Computed values

At the PBEsol level, a neutral vacancy on the gallium sublattice (V_{Ga}) in cubic BiGaZn (space group F-43m) (24-atom cell, from the pure elements) (remark: doubtful) shows a defect formation energy of 0.2 eV.
At the MS2 level, a neutral vacancy on the scandium sublattice (V_{Sc}) (15-fold site) in hexagonal Sc5Si3 (space group P6_3/mcm) (32-atom cell, Si-rich) (remark: doubtful: it includes the strain energy of another functional's geometry) shows a defect formation energy of 2.5 eV.
At the r2SCAN+rVV10 level, a neutral vacancy on the ruthenium sublattice (V_{Ru}) (site 2 of 2) in tetragonal GaRu4Ti5 (space group P4/mmm) (40-atom cell, from the pure elements) shows a defect formation energy of 2.5 eV.
At the HSE06 level, a neutral selenium-on-arsenic antisite (Se_{As}) in rhombohedral As3Sc8SeTe3 (space group R-3m) (30-atom cell, from the pure elements) (remark: doubtful: it includes the strain energy of another functional's geometry) shows a defect formation energy of -0.1 eV.
According to r2SCAN, a neutral antimony-on-magnesium antisite (Sb_{Mg}) in tetragonal Cu2MgS4Sb (space group I-42m) (32-atom cell, from the pure elements) has a defect formation energy of 3.8 eV.
At the PBEsol level, a neutral Cu-on-P antisite in K3Cu3P2 (space group R-3m) (32-atom cell, from the pure elements) shows a defect formation energy of 3.5 eV.
According to PBEsol, a neutral vacancy on the indium sublattice (V_{In}) (site 2 of 2) in tetragonal AgAu15In4 (space group P4/mmm) (40-atom cell, from the pure elements) has a defect formation energy of 0.9 eV.
According to LDA, a neutral nitrogen interstitial (N_{i}) in cubic CoMg (space group Fd-3m) (24-atom cell, Mg-rich) (remark: doubtful: it includes the strain energy of another functional's geometry) has a defect formation energy of -1.2 eV.
According to r2SCAN-L, a neutral Ti vacancy in TiMoAl6 (space group P4/mmm) (32-atom cell, from the pure elements) (remark: doubtful: it includes the strain energy of another functional's geometry) has a defect formation energy of 2.9 eV.
At the LDA level, a neutral vacancy on the cadmium sublattice (V_{Cd}) (site 2 of 2) in triclinic BiCdSb (space group P1) (36-atom cell, from the pure elements) (remark: doubtful: it includes the strain energy of another functional's geometry) shows a defect formation energy of 0.4 eV.
At the HSE06 level, a neutral Nb vacancy in Zr4Nb2C3N3 (space group C2/m) (36-atom cell, from the pure elements) (remark: doubtful: it includes the strain energy of another functional's geometry) shows a defect formation energy of 4.2 eV.
According to MACE-MPA-0 (machine-learned potential), a neutral vacancy on the palladium sublattice (V_{Pd}) in tetragonal Fe2Ni8PdPt (space group P4/mmm) (48-atom cell, from the pure elements) has a defect formation energy of 1.0 eV.
At the MACE-MPA-0 (machine-learned potential) level, a neutral Pt interstitial in BaPt4Pd8 (space group C2/m) (26-atom cell, from the pure elements) shows a defect formation energy of 1.9 eV.
At the PBEsol level, a neutral niobium-on-germanium antisite (Nb_{Ge}) in hexagonal AlC2GeNb4 (space group P-6m2) (32-atom cell, from the pure elements) shows a defect formation energy of 1.9 eV.
According to PBEsol, a neutral vacancy on the palladium sublattice (V_{Pd}) in orthorhombic O2PdRa (space group Cmcm) (32-atom cell, from the pure elements) has a defect formation energy of 0.8 eV.
According to vdW-DF2, a neutral vacancy on the cadmium sublattice (V_{Cd}) (site 4 of 5) in monoclinic Cd5S4Se2Zn (space group Cm) (24-atom cell, from the pure elements) (remark: doubtful: it includes the strain energy of another functional's geometry) has a defect formation energy of 2.8 eV.
According to PET-OMat-S (machine-learned potential), a neutral In vacancy (next to 3 Ag, 5 Au and 4 In) in Au5Ag4In3 (space group Cm) (36-atom cell, from the pure elements) has a defect formation energy of 0.5 eV.
According to r2SCAN+SOC, a neutral vacancy on the antimony sublattice (V_{Sb}) in orthorhombic Rh8Sb2Zr (space group Immm) (33-atom cell, from the pure elements) has a defect formation energy of 4.1 eV.
At the PBEsol level, a neutral oxygen interstitial (O_{i}) in rhombohedral BaGa (space group R-3m) (28-atom cell, Ba-rich) shows a defect formation energy of -3.9 eV.
According to HSE06, a neutral tellurium-on-selenium antisite (Te_{Se}) (site 2 of 2) in triclinic Cd5S2Se2Te (space group P1) (30-atom cell, from the pure elements) (remark: doubtful: it includes the strain energy of another functional's geometry) has a defect formation energy of 0.5 eV.
At the SevenNet-0 (machine-learned potential) level, a neutral vacancy on the zinc sublattice (V_{Zn}) (next to 4 S) in monoclinic HgS3Te2Zn4 (space group Cm) (30-atom cell, from the pure elements) shows a defect formation energy of 1.9 eV.
At the PBEsol level, a neutral Mg vacancy (next to 2 La, 8 Mg and 2 Zn) in Mg4LaZn (space group Pmma) (24-atom cell, from the pure elements) shows a defect formation energy of 1.2 eV.
According to r2SCAN, a neutral vacancy on the palladium sublattice (V_{Pd}) in trigonal As2BaLaPd2 (space group P-3m1) (24-atom cell, from the pure elements) has a defect formation energy of 1.1 eV.
At the PBEsol level, a neutral vacancy on the vanadium sublattice (v_{V}) (site 1 of 2) in rhombohedral HfMgO6V2 (space group R3) (40-atom cell, from the pure elements) shows a defect formation energy of 1.7 eV.